Within r2SCAN+rVV10, a-Al21Si11.4Ge4.4O63.2 (remark: a learned potential made the glass) is found to have a density (d) of 3.030 g cm⁻³, an elastic modulus (E) of 110.380 GPa, a ⟨CN_cation⟩ of 4.311, an average bond length d_avg of 1.747 Å and a formation energy per atom of -2.907 eV/atom. Within r2SCAN+rVV10, amorphous Si65H35 at 2.146 g/cm³ (remark: a learned potential made the glass) is found to have a pressure P of 5.4 GPa. a-Hf18Si9La7.6O65.4 was studied in r2SCAN+rVV10 (remark: a learned potential made the glass), where its density (d) equals 6.952 g cm⁻³, its elastic modulus (E) equals 104.493 GPa, its ⟨CN_cation⟩ equals 5.957, its average bond length d_avg equals 2.141 Å and its formation energy per atom equals -3.553 eV/atom. Within r2SCAN+rVV10, amorphous Si94N6 at 2.399 g/cm³ (remark: a learned potential made the glass; this method failed its lab check; its conductivities tend to be low) is found to have a thermal conductivity at 300 K from Allen-Feldman theory of 0.780 W/mK and a thermal diffusivity κ/(ρc) at 300 K of 0.449 mm²/s.